TaIrCo in P63/mmc / GGA-PBEsol / volume 13.6 Å3/atom
Ge₂Si₂C in R3m / TM (remark: doubtful: it includes the strain energy of another functional's geometry) / E_form 0.35 eV per atom
K₃In₂Br₅ in I4/mmm / HSE / unit-cell parameter a 4.722 Å / unit cell dimension c 33.38 Å / calculated density 3.330 g/cm^3 / average nearest-neighbor distance 3.332 Å / shortest K–neighbor distance in the first coordination shell 3.327 Å / maximum first-shell bond length around potassium 3.344 Å
SrTiF₅ in C2/c, at 1.5 GPa / GGA-PBEsol (remark: without LO-TO splitting) / ω_max(Γ) 581 1/cm
ScRh₃B₂ in P6/mmm / r²SCAN / unit-cell parameter a 5.340 Å / unit cell dimension c 3.050 Å / calculated density 8.274 g/cm^3 / average nearest-neighbor distance 2.315 Å / mean nearest-neighbour (NN) distance of rhodium for a coordination number of 4 2.168 Å
LaHfIr₂ in P4/mmm / HSE / D(E) averaged from about 0.2 eV below to about 0.2 eV above EF 0.654 states/eV per atom / Fermi velocity averaged over the Fermi surface 4.230 10⁵ m/s / polycrystalline shear modulus in the Voigt-Reuss-Hill approximation 58.76 GPa / Young's modulus (Voigt–Reuss–Hill average) 156.1 GPa / elastic constant C11 226.0 GPa / elastic constant C12 91.30 GPa
Sn₅S₃Se₂ in C2/m / r²SCAN / average Sn-site bond length (6 nearest neighbors) 2.948 Å
VNbWC₃ in I4mm, uniaxially strained by +1.5% along [100], zero transverse strain / GGA-PBEsol / lowest zone-center optical phonon frequency (negative if imaginary) 133.7 1/cm
Zn4Hf4Bi3Sb in I4mm / HSE / E_form -0.27 eV per atom
CdNiSnSe₄ in I-4 / MACE-MPA-0 (machine-learned potential) (remark: not the ground state) / E_form -0.33 eV per atom
RuCu4 in R-3m / r²SCAN / computed band gap 0.00 eV
Pd7Sb in Fm-3m / GFN1-xTB (tight binding) / lowest zone-center optical phonon frequency (negative if imaginary) 71.02 1/cm